r²SCAN gives a Zn atom (bonded to 4 O; 3.96 Å from the defect) at an O vacancy holding one H (charge +1; as H on metal; the missing O was bonded to 2 In and 1 Zn; nearest metals In at 1.7 Å, In at 2.4 Å, Ga at 3.1 Å, Zn at 3.3 Å and In at 3.6 Å) in low-density a-InGaZnO4 model with ρ = 4.75 g·cm⁻³ (remark: not checked against measurements; a learned potential made the glass; without the cell's charged background, about 0.2 eV higher per unit of positive charge; with the core hole its sign may differ) a Zn 1s XPS binding energy shift (initial-state approximation) referenced to the mean of all Zn sites in the defect-free film of 0.09 eV and an initial-state Zn 1s core-level shift (CLS) from the same atom's binding energy in the pristine structure of 0.07 eV.
LAK + Boltzmann transport with a constant relaxation time gives tetragonal N5 Nb4 (I4/m, #87) (r2SCAN structure) (remark: the same calculation in r2SCAN missed its lab check on Hall coefficients for a constant mean free path; so anisotropic that a polycrystal's value can lie far from the mean) an ordinary Hall coefficient R0 at 295 K in a weak field parallel to a (negative for electron-like carriers) of -1.35 ×10⁻¹⁰ m³/C, an ordinary Hall coefficient R0 in the low-field limit (T = 295 K, H ∥ c, negative for electrons) of -6.80 ×10⁻¹⁰ m³/C and an ordinary RH at 295 K (low-field limit, directional average, negative if electron-like) of -3.16 ×10⁻¹⁰ m³/C.
HSE06 + transition-state theory with a kT/h prefactor gives an O vacancy near the interface of amorphous Al2O3 on cubic bixbyite In2O3(001) (2.4 Å into the bixbyite In2O3 from interface 1, total charge +2, reaction: H in the O vacancy + H on a nearby anion → the vacancy + H2) (remark: one path at one site in one model; the reactants have a lower arrangement; not checked against measurements) a base-10 logarithm of the zero-point-corrected forward rate in s⁻¹ at 125 °C of 5.0 and a base-10 logarithm of the zero-point-corrected forward rate in s⁻¹ at 400 °C of 8.5.
r2SCAN-D4//PBE0-D3(BJ) gives the gas-phase reaction Co(acac)3 + NH3 → Co(NH2)(acac)2 + Hacac (acac: acetylacetonato) (remark: not checked against measurements; a ground state's spin is unsure) an enthalpy change of the reaction at 298 K of 144.8 kJ mol⁻¹.
ωB97M-V//r2SCAN+rVV10 gives MoO2Cl2 adsorbed on a full inhibitor layer of butylphosphonic acid (bound by BuPO3H2 + OH* → PC4H10O3* + H2O; 3.4 per nm²) on amorphous TiO2 surface with an OH density of 4.1 nm⁻² (1.46 nm² cell) (remark: not checked against measurements; one patch of a glass that a learned potential made) an energy of molecular adsorption, with negative values meaning bound of -0.79 eV.
r²SCAN gives Ru at the Mo(110)/TiN(001) coincidence interface (one solute atom per 0.84 nm², matched at 12:10 surface cells, rotated by 26.2°, TiN strained by -1.9% and -4.1%) (remark: this method missed its lab check; an idealized interface, with no sites tried inside the TiN; the fracture surfaces are metastable) a solute-induced change in the work of separation per solute atom in the Rice-Wang model, solute on the Mo side after fracture (negative = embrittling) of -0.27 eV and an areal change in interface separation energy caused by the solute, solute left on the Mo surface of -0.05 J m⁻².
r2SCAN+rVV10 predicts that a single Cu adatom on fluorinated α-Al2O3(0001), with 15.3 bridging F per nm² (unreacted with the surface) (remark: this method missed its lab check) has an energy gain on adsorption of an isolated atom, E(slab) + E(free atom) − E(adatom/slab) of 0.14 eV.
rev-vdW-DF2 gives an ordered monolayer of the phosphonic acid C6H7O3P (R-PO(OH)2 → RPO3* + H2, R = phenyl) on bare W(110) (3.54 molecules per nm², 1 per cell) an average number of bonds anchoring the adsorbate to the surface of 3 per molecule and a bond length ⟨r(O_mol–W_surf)⟩ of 2.07 angstrom.
transition-state theory on optB88-vdW//r2SCAN+rVV10 predicts that the reaction AcOH → OAc* + H* (by O-H scission; AcOH = acetic acid) on wurtzite CoO(0001) with 5.7 bridging OH per nm² (a model of native cobalt oxide) (1.40 nm² cell, gas at 10 Pa) (remark: r2SCAN+rVV10 missed its lab check on sticking probabilities; no saddle was found; the product can fall back, so it assumes a further step that takes 1 s; this method nearly closes the oxide's gap) has a log10 of the net rate per site in s⁻¹ at 150 °C, for this reaction in the absence of competing ones of 4.5, a log10 of the net rate per site in s⁻¹ at 250 °C, for this reaction in the absence of competing ones of 2.5, a log10 of the net rate per site in s⁻¹ at 350 °C, for this reaction in the absence of competing ones of 0.0 and a log10 of the net rate per site in s⁻¹ at 450 °C, for this reaction in the absence of competing ones of -1.8.
PBEsol with a finer k-mesh on r2SCAN+rVV10 geometries predicts that the Ir(111)/wz-Zn0.67Mg0.33O(0001)/Ir(111) heterostructure under short-circuit conditions (8 cation planes thick, ordered alloy with zigzag chains of the rarer cation, fcc Ir strained to fit the film, abrupt single-domain model) (remark: the same calculation in r2SCAN+rVV10 missed its lab check; a band edge is near the Fermi level in r2SCAN+rVV10, so carriers may spill into the film; includes any change in the interface's bonding) has a ΔφBn on switching P from pointing toward the electrode to pointing away from it of -0.87 eV.
PW6B95-D3(BJ)//ωB97X-D3(BJ) gives the reactant complex of the gas-phase reaction WF6 + Si(NH2)4 → W(NHSi(NH2)3)F5 + HF (singlet; second reactant: a molecular model of an amino group; surface modeled: silicon nitride) (remark: not checked against measurements) a ΔH(298 K) relative to separated reactants of -54.5 kJ mol⁻¹.
a collision-limit estimate on r2SCAN-D4//PBE0-D3(BJ) with Lindemann falloff gives the gas-phase reaction CH3N(CH3)CHCH2 → CH3N(CH2)CHCH2 + H (remark: not checked against measurements) an upper-limit log10 k (k in s⁻¹) at 300 °C with 100 Pa of N2 as bath gas of -15.6.
r2SCAN + Boltzmann transport with electron-phonon scattering predicts that L21 Cu2ScAl (remark: this method missed its lab check) has a ρph(295 K) of 13.3 μΩ·cm and an electron mean free path at 295 K, ρλ/ρph of 9.34 nm.
HISS predicts that H-decorated O vacancy near the interface of amorphous Al2O3 on amorphous In3GaZn2O8 (0.6 Å into the amorphous In3GaZn2O8 from interface 2) (remark: one site in one model; a lower structure may be missing; the passivant doesn't stay bonded at the defect; not checked against measurements) has a binding energy of H relative to a free H atom (positive if bound), Fermi level at the VBM of amorphous In3GaZn2O8 of 5.33 eV and a binding energy with respect to atomic H (positive = exothermic binding) at EF = EV + Eg/2 of amorphous In3GaZn2O8 of 3.74 eV.
r2SCAN-D4//ωB97X-D3(BJ) gives the gas-phase electron-impact dissociative ionization e + CoCl2(AsH3) → CoCl(AsH3)⁺ + Cl + 2e (remark: not checked against measurements) a thermochemical onset at 0 K of 11.30 eV.
HSE gives Fe on Ga's site next to a vacancy of N in wurtzite GaN (P63mc) (charge 0, spin 2, about Cs symmetry, nucleus: Ga with 4 N at 1.92 to 1.96 Å, 3.16 Å from the atom with the most spin, mean of 4 alike) a ⁶⁹Ga quadrupole coupling constant of -8.00 MHz, an asymmetry parameter of the electric-field-gradient (EFG) tensor of 0.78, an atomic spin population (Voronoi partitioning) of 0.008 electrons, a Ns↑ − Ns↓ in the atom's PAW sphere of 0.002 electrons, a p contribution to the site's PAW-sphere spin magnetisation of 0.003 electrons and a Nd↑ − Nd↓ in the atom's PAW sphere of 0.003 electrons.